| compound | symmetry | system | theory | remark | result |
|---|---|---|---|---|---|
| orthorhombic Cs2CuBi | Cmcm, orthorhombic | - | a learned potential, on slabs that it relaxed and DFT didn't | - | average surface energy of the equilibrium crystal shape from slabs relaxed with a machine-learned potential rather than DFT 0.30 J/m^2; area fraction of the dominant facet family in the Wulff shape (MLIP-relaxed slabs, no DFT relaxation) 30 %; flatness of the Wulff polyhedron based on surface slabs relaxed only with a machine-learned force field 1.59; equilibrium crystal shape (ECS) elongation from MLFF-relaxed slabs without DFT relaxation 1.32; ECS sphericity from MLFF-relaxed slabs without DFT relaxation 0.88 |
| cubic RhIrP(111) | Fm-3m, cubic | sites: 1 | RPA, on RPBE's structures | - | H adsorption energy (RPA) -0.23 eV |
| Nb2CP | P63/mmc | (10-10) surface | r2SCAN | on (10−10), O next to Nb, H to P | energy of dissociatively adsorbed H2O with adjacent fragments, using the r²SCAN functional -1.25 eV |
| rhombohedral Be4BPS4 | R3m, rhombohedral | - | r2SCAN | - | net magnetic moment μ 0.00 Bohr magnetons per atom |
| rhombohedral YZrAs2 | R-3m, rhombohedral | - | r2SCAN | - | ρ 6.16 g/cm3; energy relative to competing phases 26 meV/atom; E_coh 5.44 eV per atom; density of states at the Fermi level 0.44 per eV per atom |
| monoclinic ordered MgHf0.5Ti0.5N2 | Cm, monoclinic | - | r2SCAN | - | net magnetic moment μ 0.00 Bohr magnetons per atom |
| trigonal SrY4Si3O13 | P-3, trigonal | - | HSE06 | - | computed minimum vertical gap between the valence and conduction bands 6.48 eV; computed band gap with SOC 6.48 eV |
| trigonal Ni8MnO9 | P-31m, trigonal | - | r2SCAN+U | - | net magnetic moment μ 0.00 Bohr magnetons per atom |
| tetragonal Ba3BN3 | P4/mmm, tetragonal | - | r2SCAN | - | enthalpy of formation -1.00 eV per atom |
| tetragonal Ta5SeS2 | P4mm, tetragonal | - | r2SCAN+D4 | - | enthalpy of formation -0.67 eV per atom |
| triclinic MgNbO3 | P-1, triclinic | interstitial hydrogen | r2SCAN, against HSE06's band edges | - | donor level below the CBM 0.63 eV; acceptor energy level E_A measured from the top of the valence band 1.07 eV; deepest defect energy level (above the VBM or below the CBM, whichever is closer) 0.63 eV; formation energy of interstitial H⁺ with the Fermi level at the valence band maximum 1.18 eV |
| hexagonal Ti2P3 | P63/mmc, hexagonal | - | r2SCAN | - | ρ 3.62 g/cm3; energy relative to competing phases 212 meV/atom; E_coh 4.75 eV per atom; density of states at the Fermi level 0.60 per eV per atom |